| Formula | Case | Method | Remark | Result |
|---|---|---|---|---|
| the gas-phase addition WOF4 + HCOOH → W(HCOO)(OH)F4 | - | ωB97M-V on a saddle from the learned potential OrbMol-v2 | not checked against measurements; DFT didn't confirm this saddle | transition-state electronic energy relative to the separated reactants (singlet path) 9.0 kJ/mol |
| gas-phase formation of Zr(SiCl3)F3 and HF from ZrF4 and SiHCl3 by silylation | - | ωB97M-V on a saddle from the learned potential OrbMol-v2 | not checked against measurements; DFT didn't confirm this saddle | transition-state electronic energy relative to the separated reactants (singlet path, step 2 of 2) 172.2 kJ/mol |
| gas-phase oxygen transfer Cu(acac) + N2O → CuO(acac) + N2 | acac: acetylacetonate | PBE0-D3(BJ) on a saddle from the learned potential OrbMol-v2 | not checked against measurements; DFT didn't confirm this saddle; a far lower saddle may exist | transition-state electronic energy relative to the separated reactants (singlet path) 119.2 kJ/mol |
| IrH(CO)4 + SiH3N(CH3)2 → Ir(N(CH3)2)(CO)4 + SiH4 (ligand exchange, gas phase) | - | PBE0-D3(BJ) on a saddle from the learned potential OrbMol-v2 | not checked against measurements; DFT didn't confirm this saddle | transition-state electronic energy relative to the separated reactants (singlet path) 240.0 kJ/mol |
| gas-phase reaction Pt(NH2)F5 + NH3 → Pt(NH2)2F4 + HF | - | r²SCAN-D4 on a saddle from the learned potential OrbMol-v2 | not checked against measurements; DFT didn't confirm this saddle; strong spin-orbit coupling is left out | transition-state electronic energy relative to the separated reactants (singlet path) -13.9 kJ/mol |
| gas-phase protolysis MoHCp(CO)3 + HI → MoCpI(CO)3 + H2 | - | PBE0-D3(BJ) on a saddle from the learned potential OrbMol-v2 | not checked against measurements; DFT didn't confirm this saddle | transition-state electronic energy relative to the separated reactants (singlet path) 116.1 kJ/mol |
| gas-phase formation of Re(SiHCl2)Cl4 and HCl from ReCl5 and SiH2Cl2 by silylation | - | r²SCAN-D4 on a saddle from the learned potential OrbMol-v2 | not checked against measurements; DFT didn't confirm this saddle; strong spin-orbit coupling is left out | transition-state electronic energy relative to the separated reactants (triplet path) 92.9 kJ/mol |
| gas-phase HI activation by MoI4 through oxidative addition to yield MoHI5 | - | r²SCAN-D4 on a saddle from the learned potential OrbMol-v2 | not checked against measurements; DFT didn't confirm this saddle | transition-state electronic energy relative to the separated reactants (singlet path) 71.0 kJ/mol |